First-principles data

Crystal; Symmetry; System; Method; Volumetric strain [%]
B₅N₂P₂As; No. 119; at 5 GPa; r²SCAN; -2.299